Calculated properties

Q: What does DFT (r2SCAN) give for the (010) surface of Nd3Ni2Sn7 in Cmmm (ending in 2 Sn over Ni)?
A: The work function is 4.75 eV.